Computed values

rhombohedral Mg3Zr2 (R-3m)
functional: LDA
remark: doubtful: it includes the strain energy of another functional's geometry
heat of formation: 0.05 eV atom⁻¹

rhombohedral Mg4Au3In (R-3m)
functional: HSE
remark: doubtful: it includes the strain energy of another functional's geometry
heat of formation: -0.46 eV atom⁻¹

tetragonal Li3PSe4 (I-42m)
functional: HSE
heat of formation: -0.87 eV atom⁻¹

Ta2MoAl8Ni (P3m1)
functional: HSE
remark: doubtful: it includes the strain energy of another functional's geometry
heat of formation: -0.30 eV atom⁻¹

RbICl (P-1)
functional: SevenNet-0 (machine-learned potential)
heat of formation: -1.42 eV atom⁻¹

monoclinic Co8Pt3 (C2/m)
functional: HSE
remark: doubtful: it includes the strain energy of another functional's geometry
heat of formation: -0.29 eV atom⁻¹

tetragonal Cs4Zn3CdAs4 (I-42m)
functional: PET-OMAD-S (machine-learned potential)
heat of formation: -0.42 eV atom⁻¹

monoclinic K2PbGe2Se4 (C2/m)
functional: HSE
heat of formation: -0.69 eV atom⁻¹

orthorhombic Ti3CoRu2Si3 (Amm2)
functional: SevenNet-0 (machine-learned potential)
heat of formation: -0.87 eV atom⁻¹

rhombohedral Sc4In4Te7Se (R3m)
functional: GGA-PBEsol
heat of formation: -0.86 eV atom⁻¹

rhombohedral Ca2BiS (R-3m)
functional: optPBE-vdW
remark: doubtful: it includes the strain energy of another functional's geometry
heat of formation: -1.54 eV atom⁻¹

anti-B-sesquioxide-type Mg3N2
functional: r²SCAN
heat of formation: -0.83 eV atom⁻¹
lab value: Mg3N2 (Ia-3): formation enthalpy = -115.2 kcal/mol (298 K)

monoclinic Cu3AgCd2Si2Te8 (C2)
functional: GGA-PBEsol
heat of formation: -0.13 eV atom⁻¹

trigonal CsKCd2Sb2 (P-3m1)
functional: HSE
heat of formation: -0.48 eV atom⁻¹

orthorhombic Zn6Te5Se (I222)
functional: r²SCAN
heat of formation: -0.44 eV atom⁻¹

La4RuCuAu2 (Pmm2)
functional: PET-OMAD-S (machine-learned potential)
heat of formation: -0.54 eV atom⁻¹